First-principles data

| Compound | Symmetry | System | Method | Work function [eV] |
|---|---|---|---|---|
| Pt2ZrIn | Fm-3m | (110) surface | r2SCAN | 4.21 |
| CsScRh5As2 | P4/mmm | (001) surface | PBE | 1.26 |
| C15 SrIr2 | - | (111) surface | r2SCAN | 2.36 |
| NbRh | Pmma | (001) surface | PBE | 4.66 |